Q: What does r²SCAN give for RbGeIO6 (space group P312) (remark: signs depend on the cell's orientation)?
A: The r22 is 0.54 pm/V and the r41 is 0.07 pm/V.